Simulation summary

At the r²SCAN level, an O vacancy near the interface of SiO2 on relaxed Si0.25Ge0.75(001) (1.6 Å into the amorphous SiO2 from interface 2, at a site bonded to 2 Si) (remark: one site in one model; one charge is only metastable; the same calculation in HSE06 missed its lab check) shows a thermodynamic charge transition level ε(+2/+1) referenced to the Si₀.₂₅Ge₀.₇₅ valence band maximum of -0.35 eV, a thermodynamic charge transition level ε(+2/0) referenced to the Si₀.₂₅Ge₀.₇₅ valence band maximum of -1.48 eV and a thermodynamic charge transition level ε(+1/0) referenced to the Si₀.₂₅Ge₀.₇₅ valence band maximum of -2.61 eV.